We ran r²SCAN on Ti2TaBi (space group P4/mmm, No. 123) and found that its near-Fermi-level density of states (DOS, window half-width ≈ 0.2 eV) is 0.753 states/eV per atom, its ⟨v_F⟩ is 3.394 10⁵ m/s, its shear modulus (VRH average) is 68.14 GPa, its VRH-averaged elastic modulus E is 174.3 GPa, its elastic tensor component C11 is 211.7 GPa and its elastic tensor component C12 is 102.6 GPa.
When ordered In0.75Al0.25P0.75Sb0.25 (space group Cm, No. 8) is calculated with r²SCAN, the min. optical phonon freq. at Γ (imag. as negative) is 40.47 cm^-1.